gas-phase dissociative ionization e⁻ + GeH(vinyl) → Ge(vinyl)⁺ + H + 2 e⁻ by PBE0-D3(BJ)//ωB97X-D3(BJ) (remark: not checked against measurements) => thermochemical threshold energy at 0 K 9.68 eV
process e⁻ + Sb(SiH<sub>3</sub>)<sub>3</sub> → Sb(SiH<sub>3</sub>)<sub>2</sub> + SiH<sub>3</sub>⁻ (dissociative attachment, gas phase) by CCSD(T)//ωB97X-D3(BJ) (remark: not checked against measurements) => thermochemical threshold energy at 0 K 1.12 eV
the gas-phase dissociative ionization e⁻ + ZnFBr → ZnBr⁺ + F + 2 e⁻ by B2GP-PLYP-D3(BJ)//ωB97X-D3(BJ) (remark: not checked against measurements) => thermochemical threshold energy at 0 K 13.76 eV
gas-phase dissociative ionization e⁻ + Sb(iPr)Cl2 → Sb(iPr)Cl⁺ + Cl + 2 e⁻ by PBE0-D3(BJ)//ωB97X-D3(BJ) (remark: not checked against measurements) => thermochemical threshold energy at 0 K 11.13 eV
gas-phase ion-pair formation e⁻ + SiF2(SMe) → SiF2⁺ + SMe⁻ + e⁻ by PBE0-D3(BJ)//ωB97X-D3(BJ) (remark: not checked against measurements) => thermochemical threshold energy at 0 K 10.72 eV
the gas-phase dissociative electron attachment e⁻ + ZrCl(NH2)2 → Zr(NH2)2 + Cl⁻ by r2SCAN-D4//ωB97X-D3(BJ) (remark: not checked against measurements; a ground state's spin is unsure) => thermochemical threshold energy at 0 K 1.98 eV
gas-phase dissociative electron attachment e⁻ + Mg(tBu)Cl → Mg(tBu) + Cl⁻ by CCSD(T)//ωB97X-D3(BJ) (remark: not checked against measurements) => thermochemical threshold energy at 0 K 1.30 eV
reaction Pt(O<sub>2</sub>CH)(g) + e⁻ → Pt(g) + O<sub>2</sub>CH⁺(g, rearranged) + 2e⁻ by ωB97M-V//ωB97X-D3(BJ) (remark: not checked against measurements; a ground state's spin is unsure) => thermochemical threshold energy at 0 K 10.57 eV
reaction TiCl<sub>4</sub>(OH<sub>2</sub>)(g) + e⁻ → TiCl<sub>4</sub>⁺(g) + H<sub>2</sub>O(g) + 2e⁻ by B2GP-PLYP-D3(BJ)//ωB97X-D3(BJ) (remark: not checked against measurements) => thermochemical threshold energy at 0 K 11.57 eV
gas-phase ion-pair formation e⁻ + Ru(allyl)Cl(CO)3 → Ru(allyl)(CO)3⁺ + Cl⁻ + e⁻ by r2SCAN-D4//ωB97X-D3(BJ) (remark: not checked against measurements) => thermochemical threshold energy at 0 K 6.77 eV
gas-phase ion-pair formation e⁻ + SnMe2(OH)2 → SnMe2(OH)⁺ + OH⁻ + e⁻ by ωB97M-V//ωB97X-D3(BJ) (remark: not checked against measurements) => thermochemical threshold energy at 0 K 8.96 eV
gas-phase dissociative ionization e⁻ + InMe3(NHMe2) → InMe2(NHMe2)⁺ + CH3 + 2 e⁻ by PBE0-D3(BJ)//ωB97X-D3(BJ) (remark: not checked against measurements) => thermochemical threshold energy at 0 K 7.65 eV